ruthenium monosulfide (space group P4/nmm) by rVV10 → D(E) averaged from about 0.2 eV below to about 0.2 eV above E$_F$ 0.339 states/eV per atom, average electron speed at the Fermi level 4.661 10⁵ m/s
Pt$_3$AgCu$_2$Al$_2$ (space group Pmmm) by DFT (r2SCAN) → length of lattice vector a 3.916 Å, lattice constant b 4.007 Å, lattice parameter c 7.163 Å
RuCo$_2$CuAl$_4$ (space group R$\bar{3}$m), neutral cobalt-site vacancy, 32-atom cell, chemical potentials of the pure elements by optPBE-vdW → ΔE$_f$ 0.80 eV
ZrSn4Se10 (space group P-3m1) by HSE06+D3(BJ) → theoretical widest gap in the density of states around E$_F$ 1.129 eV, theoretical highest occupied to lowest unoccupied eigenvalue gap 1.129 eV
Ta$_3$MnRu$_2$ (space group P4/mmm), (110) slab, film thickness 6.4 Å by DFT (r2SCAN) → work function 4.68 eV
hexagonal InGaO3 (space group P63/mmc), Fe substituting for Ga, 1 in 6 by DFT (r2SCAN) → theoretical widest gap in the density of states around E$_F$ 1.499 eV, theoretical highest occupied to lowest unoccupied eigenvalue gap 1.499 eV; vs observed: undoped InGaO3 (β-Ga2O3 type, C2/m): band gap 3.3 eV (approximate)
WMoVSe$_6$, isolated sheet by DFT-PBEsol → VBM depth below vacuum 5.39 eV
V$_6$Al$_2$C (space group Immm), neutral vanadium-site vacancy (14-fold site), 36-atom supercell by BLYP → D(E) averaged from about 0.4 eV below to about 0.4 eV above E$_F$ 0.855 states/eV per atom